alpha-cesium perrhenate in I4₁/amd, tetragonal; r²SCAN; volume per atom: 21.5 Å³ per atom
NbMoSe4 in P-6m2, neutral Mo vacancy, 24-atom cell; GFN1-xTB (tight binding) (remark: doubtful: it relaxed to a cell whose proportions differ from the given one's by over 8%); electronic density of states near the Fermi level (within about 0.4 eV): 0.850 states/eV per atom
Sn₂Si₅ in R3m, rhombohedral, neutral point defect V_Si (site 1 of 10), 42-atom cell; r²SCAN; average nearest-neighbor outward relaxation at the defect site: -0.357 angstrom; maximum change in position of a host atom: 0.367 angstrom
WC-type chromium monocarbide(11-20) surface, 4.0 Å film; optB88-vdW (remark: doubtful); vacuum work function: 4.37 eV
GaAl2Sb3 in P3m1, (11-20) surface, 8.7 Å film; GGA-PBE; electron affinity χ: 4.08 eV
NiFe₂ in I4/mmm, tetragonal, point defect Mo_Fe, under -2% of biaxial strain in the (001) plane, 1 in 18; GGA-PBE (remark: doubtful); a-axis lattice constant: 2.439 angstrom; unit-cell edge length c: 11.37 angstrom; ⟨d⟩ from the doped site to its 12 NNs: 2.551 angstrom; relative change in volume per atom: 0.630 %
TaBaS₃(10-10) surface in P6₃/mmc, hexagonal, 11.7 Å film; r²SCAN; vacuum work function: 2.82 eV
Al4PAs2Sb in P-42m, Se substituting for P, 1 in 8; r²SCAN; calculated largest eigenvalue gap in the neighborhood of the Fermi level: 0.982 eV; calculated electronic gap between occupied and empty levels: 0.000 eV